Simulation summary

With DFT-r2SCAN, we obtain for a Be–Mg defect pair (BeSi–MgSi) in 4H-carborundum (both defect sites at hexagonal (h) Si positions, net magnetization 2 μB in charge state 0 and 1 μB in charge state -1, with charge state -1 in a metastable structure) (remark: the spin is unsure) a mass-weighted structural difference ΔQ = (Σ mi ΔR_i²)^½ between charge states 0 and -1 of 0.58 amu^½ Å and a max. atomic displacement, 0/-1 of 0.05 Å.
With HISS, we obtain for a P–O defect pair (P_Si–Oᵢ) in β-trisilicon tetranitride (spin magnetic moments of 1 and 0 μB in charge states -2 and -3, respectively, metastable in charge state -2) (remark: it has rearranged away from the named sites; one charge is never the lowest (negative U)) a mass-weighted structural difference ΔQ = (Σ mi ΔR_i²)^½ between charge states -2 and -3 of 1.81 amu^½ Å and a max. atomic displacement, -2/-3 of 0.29 Å.